DFT results

Formula, Symmetry, Case, Theory, Lowest ω_opt(Γ) (< 0 if imaginary) [cm⁻¹]
CdZn4S3Te2, R3m, at 1 GPa, MACE-MPA-0 (machine-learned potential), 25.11
monoclinic ordered Zn0.25Cd0.75S0.25Se0.5Te0.25, #8, "+3% strain along the [010] axis, no transverse cell relaxation", HSE06, 37.53